| compound | case | functional | remark | result |
|---|---|---|---|---|
| gas-phase reaction TiCl4 + NH3 → TiCl3(NH2) + HCl | - | transition-state theory on CCSD(T)//PBE0-D3(BJ) | not checked against measurements; the barrier from the reactants' complex may be much higher | log10 of the rate per molecule in s⁻¹ under 100 Pa of the co-reactant (200 °C) -6.0; log10 of the rate per molecule in s⁻¹ under 100 Pa of the co-reactant (300 °C) -4.3; log10 of the rate per molecule in s⁻¹ under 100 Pa of the co-reactant (400 °C) -3.2 |
| layered hexagonal phase of AlN with a lutetium cation fraction of 8.33%, constrained to stay flat | clamped to the wurtzite phase's (0001) plane at +3% biaxial strain, one quasi-random Al44Lu4N48 cell | LDA | the same calculation in HSE06 missed its lab check | calculated band gap (counting any defect levels) 2.85 eV |
| aqueous-phase peracetic acid oxidation of the Ge-Si bond in a GeH2(SiH3)-SiH3 cluster representing SiGe | 3 further explicit waters, etchant at 1 mol/L, one-step oxidation | LC-ωPBE-D3(BJ)/SMD//B3LYP-D4 | this method missed its lab check; ωB97M-V's barriers for Ge and SiGe are far above those from measured etch rates | Gibbs energy barrier at 25 °C (largest rise from the reactants or any minimum reached first) 129.2 kJ/mol; log10 of the Eyring rate per bond in s⁻¹ (25 °C, 1 mol/L of etchant) -9.8 |
| magnesium-doped wurtzite ZnO (50% of cation sites) | (0001) film at 0% biaxial strain, one quasi-random Zn24Mg24O48 cell | r2SCAN | not checked against measurements | lattice constant a 3.254 Å; lattice constant c 5.150 Å |